- monoclinic PbBiSbTe4 in P2_1/m: rev-vdW-DF2 harmonic mean of the directional hole effective masses 0.096 m_0
- rhombohedral W5Al2C3 in R-3m: r²SCAN mass density 13.15 g/cm3, mean nearest-neighbor separation 2.249 Å, lattice parameter along the a axis 3.022 Å, lattice parameter c 48.34 Å, average first-shell bond length around the W site 2.135 Å
- tetragonal La2Lu2Ge2O in I4/mmm: mBEEF (remark: doubtful: it includes the strain energy of another functional's geometry) E_form -1.48 eV per atom
- rhombohedral SrPd4O8 in R-3m: AM05 mean atomic volume 15.0 Å^3/atom